Calculated properties

| compound | space group | method | shear modulus of elasticity [GPa] | Young's modulus E [GPa] |
|---|---|---|---|---|
| BiThTe | P4/nmm | r²SCAN | 30 | 80 |
| VBO4 | I-4 | r2SCAN+U | 25 | 53 |